Simulation summary

- silicon, substitutional S (S_{Si}), charge +1, spin 1/2, about Td symmetry, nucleus: Si with 4 Si at 2.36 to 2.37 Å, 5.87 Å from the atom with the most spin, mean of 12 alike: DD-PBE0 on HSE06 geometries (remark: the isotropic part lacks core polarization) ²⁹Si Fermi contact term -12.5 MHz, A_dip(²⁹Si) (A∥ = A_iso + 2A_dip) -0.40 MHz
- SiI2N(CH3)2 adsorbed on the (131) surface of C54-phase TiSi2 with mixed Si/Ti termination (lattice parameters a < b < c): optB88-vdW//rev-vdW-DF2 (remark: the same calculation in rev-vdW-DF2 missed its lab check; an adsorbate has partly split; some starts fell apart, so it may be short-lived) ΔEf (references: CH4(g), NH3(g), SiH4(g), HI(g), H2(g)) -2.79 eV
- Si vacancy near the SiO2/SiC (4H) interface on the polar faces, structure model 3, in 4H-SiC, 3.2 Å from interface 1 on the Si face (0001) facing SiO2, bonded to 4 C: HSE06 hybrid DFT (remark: one site in one model; one charge is only metastable; this method missed its lab check) ε(-3/-4) − E_VBM, 4H-SiC 3.31 eV, (-3/-4) level below EC of 4H-SiC -0.17 eV, thermodynamic transition level ε(-3/-4) relative to the valence band maximum of amorphous SiO2 5.78 eV, separation between the amorphous SiO2 conduction-band edge and the -3/-4 trap level, EC − Et 1.69 eV
- gaseous Mg(SiMe3)2, name: bis(trimethylsilyl)magnesium: binary-encounter-Bethe (BEB) theory on Hartree-Fock orbitals with an ωB97M-V threshold (remark: not checked against measurements) position of the maximum in the electron ionisation cross-section 64 eV
- bixbyite In2O3 (Ia-3), interstitial H next to interstitial O, net spin 0 μB at charge +1 and 1 μB at charge 0, in a metastable form at charge +1: HISS (remark: a lower electronic state was found; one charge is never the lowest (negative U); from an extrapolated curve; such values missed their lab check) energy released on relaxing charge state 0 from the equilibrium geometry of charge state +1 to its own 4.76 eV
- HfZrO4 (Pc), C on O's site next to a vacancy of O, polar orthorhombic phase, Hf and Zr in alternate (001) planes, charge -1, spin 1/2, on the O site with 1 Hf and 2 Zr at a mean 2.11 Å and the O site with 2 Hf and 2 Zr at a mean 2.19 Å, about C1 symmetry, nucleus: Hf with 6 O at 2.09 to 2.29 Å and 1 C at 2.15 Å, 6.35 Å from the atom with the most spin: HSE06 hybrid DFT (remark: this charge is never the stable one) atomic spin population (Voronoi partitioning) 0.018 electrons, integrated s spin density inside the atomic PAW sphere 0.001 electrons, PAW-sphere p spin population of the atom 0.001 electrons, integrated d spin density inside the atomic PAW sphere 0.015 electrons
- monolayer MoS2 with 1.4 S per nm² replaced by F, 1.40 nm² slab cell: r2SCAN+rVV10 ΔE_vac vs. the unmodified surface (referenced to the potential deep in the slab) 0.04 eV
- amorphous 2:1:3 indium-gallium-zinc oxide, O atom (neighbours Ga at 1.81 Å (which has 3 O), Ga at 1.88 Å (5 O), In at 2.12 Å (5 O); 2.1 Å from the defect) at an O vacancy with one H 3.6 Å away (charge -1; as H on metal; the missing O was bonded to 1 In, 2 Ga and 1 Zn; the metals nearest to the vacant site are Ga at 1.3 Å, In at 1.7 Å, Zn at 2.7 Å, Ga at 3.1 Å and Zn at 3.3 Å): HSE06 on r2SCAN geometries (remark: such values missed their lab check; a learned potential made the glass; metals trap two of the electrons, and in HSE06 such forms are almost never as stable as charge +1) ¹⁷O quadrupolar coupling constant C_Q 5.26 MHz, quadrupole asymmetry parameter η 0.28
- C-type yttrium oxide, Si-N pair (Si_{Y}–N_{O}), ground-state structure at each charge state q: HSE06 hybrid DFT (remark: not checked against measurements) hydrostatic strain-induced shift in formation energy for charge state q = 0 at ΔV/V = -1.5% -180 meV, hydrostatic strain-induced shift in formation energy for charge state q = 0 at ΔV/V = +1.5% 166 meV, formation energy shift for q = 0 under -2% in-plane biaxial strain on (001), energetically preferred orientation -319 meV, formation energy shift for q = 0 under +2% in-plane biaxial strain on (001), energetically preferred orientation 117 meV, ΔE_form (-1% strain, uniaxial stress ∥ [110], q = 0, most stable orientation) -66 meV, ΔE_form (+1% strain, uniaxial stress ∥ [110], q = 0, most stable orientation) 7 meV
- gallium nitride, N-Sc pair (N_{i}–Sc_{Ga}), charge +1, spin 1, about Cs symmetry, nucleus: Ga with 4 N at 1.90 to 1.93 Å, 1.93 Å from the atom with the most spin: r2SCAN on HSE06 geometries nuclear quadrupole coupling constant (NQCC) of gallium-69 40.2 MHz, atomic spin population (Voronoi partitioning) 0.038 electrons
- amorphous In-Ga oxide (In:Ga = 1:1), O atom (bonded to 1 In and 2 Ga at 1.84 to 2.18 Å) (the lower in coupling of 2 such), defect-free, quenched sample 7: r2SCAN with semicore states (remark: such values missed their lab check; a learned potential made the glass) ¹⁷O quadrupolar coupling constant C_Q 4.71 MHz
- monoclinic HfO2 (P21/c), In on Hf's site next to In on Hf's site, in its lowest form at each charge: HSE06 hybrid DFT (remark: the pair may not be bound; not checked against measurements) hydrostatic strain-induced shift in formation energy for charge state q = -2 at ΔV/V = -1.5%, with EF at the valence band maximum 161 meV, hydrostatic strain-induced shift in formation energy for charge state q = -2 at ΔV/V = +1.5%, with EF at the valence band maximum -140 meV, E_form(ε_biax = -2%) − E_form(ε_biax = 0), (001) plane, q = -2, EF = EV 354 meV, E_form(ε_biax = +2%) − E_form(ε_biax = 0), (001) plane, q = -2, EF = EV -298 meV, formation energy change ΔE_form at the VBM for defect charge -2 (uniaxial stress ∥ [100], -1% strain) 114 meV, formation energy change ΔE_form at the VBM for defect charge -2 (uniaxial stress ∥ [100], +1% strain) -116 meV